Calculated properties

Task: estimate the r2SCAN+rVV10 result for a free-standing Hf0.5Zr0.5O2 slab (parent phase: polar orthorhombic Pca21, orientation: (011), cation layers: 8) (spontaneous polarization along c, Hf/Zr/Hf/Zr plane sequence, 2 H2O/37 Å² adsorbed on each face, 1 H⁺/37 Å² shifted from the + face to the − face) (remark: not checked against measurements).
Answer: mean QTAIM charge of the cations in cation plane 7 from the surface at the positive end of the polarization 2.67 e and mean QTAIM charge of the cations in cation plane 8 from the surface at the positive end of the polarization 2.66 e